First-principles data

Q: What does harmonic transition-state theory on rev-vdW-DF2 give for the reaction Ru(acac)3* → Ru(CH3C(O)CHC(CH2)O)(acac)2* + H* on Ru(10-15) predosed with 10.6 B per nm² (1.69 nm² cell, acac: acetylacetonate) (remark: this method missed its lab check on clean surfaces' barriers; the surface itself rearranges; the search may have missed a lower arrangement of the layer; may be too fast, as any rise to the separated fragments isn't counted)?
A: The log10 γ at 300 °C, γ = reaction probability per gas-surface collision is 0.0.

Task: estimate the harmonic transition-state theory on RPBE//rev-vdW-DF2 result for HCOOH* dissociation to HCOO* + H* on N(CH3)2/Mo(110) with 2.7 N(CH3)2 species/nm² (surface cell area 1.12 nm²) (remark: any barrier to entering the layer is left out).
Answer: log10(sr) at 300 °C, with sr the reactive sticking coefficient without blocking by the layer -3.0